First-principles data

According to PBE, a sheet of rhombohedral NbSSe (R3m) (layer count 3) (remark: doubtful) has a work function of 5.64 eV.
According to r²SCAN, a (010)-oriented orthorhombic Nb2S5 surface (Pmmn) (thickness t = 15.1 Å) has a work function of 5.50 eV.
At the LDA level, the (001) surface of TiNbN2 (I41/amd) (4.3 Å film) shows a work function of 3.01 eV.
According to PBEsol, a (001)-oriented monoclinic Si2C3 surface (C2/m) (thickness t = 4.2 Å) has a work function of 5.08 eV.
According to rev-vdW-DF2, a sheet of rhombohedral GeIn2Te4 (R-3m) (layer count 2) has a work function of 5.35 eV.
At the LDA level, a sheet of PdNb2O3S3 (Cm) (1 layer) (remark: doubtful) shows a work function of 5.67 eV.
According to r²SCAN, the (100) surface of FeNi2 (I4/mmm) (5.0 Å film) has a work function of 4.35 eV.
At the LDA level, a (001)-oriented tetragonal LiTiO2 surface (I4_1/amd) (thickness t = 6.3 Å) shows a work function of 2.76 eV.
According to r²SCAN, a (10-10)-oriented α-silver gallate surface (R-3m) (thickness t = 4.3 Å) has a work function of 5.65 eV.
According to PBE, a (100)-oriented monoclinic CoCu surface (C2/m) (thickness t = 8.2 Å) has a work function of 4.82 eV.
At the PBE level, a (11-20)-oriented WC-type niobium(III) nitride surface (P-6m2) (thickness t = 8.9 Å) shows a work function of 4.09 eV. As measured, NbN (phase not stated) has a work function of 3.92 eV.
According to r²SCAN, a (010)-oriented oP10-iron tetraboride surface (thickness t = 5.3 Å) (remark: doubtful) has a work function of 5.94 eV.
At the PBEsol level, the (100) surface of CaPd2As2 (I4/mmm) (4.3 Å film) shows a work function of 4.20 eV.
At the PBEsol level, a (100)-oriented tetragonal CaNi2Si2 surface (I4/mmm) (thickness t = 3.9 Å) shows a work function of 3.96 eV.
At the HSE06 level, a (010)-oriented orthorhombic ordered Ta0.5Nb0.5P surface (Imm2) (thickness t = 10.0 Å) shows a work function of 4.90 eV.
At the LDA level, the (11-20) surface of hexagonal MoP (molybdenum monophosphide) (P-6m2) (thickness t = 8.0 Å) shows a work function of 4.76 eV.